First-principles data

compound; functional; remark; thermochemical threshold energy at 0 K [eV]
gas-phase dissociative ionization e⁻ + AlMeBr → AlMe⁺ + Br + 2 e⁻; B2GP-PLYP-D3(BJ)//ωB97X-D3(BJ); not checked against measurements; 10.64
gas-phase dissociative electron attachment e⁻ + SiMe3Cl → SiMe3 + Cl⁻; r²SCAN-D4//ωB97X-D3(BJ); not checked against measurements; 1.37